{"compound": "O at the Σ3 (111)[1-10] symmetric tilt grain boundary in bcc W", "system": "substituting for W 1.4 Å from the boundary plane, one solute atom per 0.70 nm²", "method": "r²SCAN", "remark": "this method missed its lab check; the solute relaxes over 1 Å off that site", "segregation energy with respect to the interstitial solute in bulk W (negative if bound) [eV]": -1.78}